Computed values

PBEsol run on M-YTaO₄ finished: relative total energy (P2/c phase taken as zero) = 5.58 meV per atom
LAK run on hexagonal ordered Sn₀.₅Ge₀.₅ [P6₃mc, #186] (remark: doubtful: it includes the strain energy of another functional's geometry) finished: relative total energy (P2/c phase taken as zero) = -382.1 meV per atom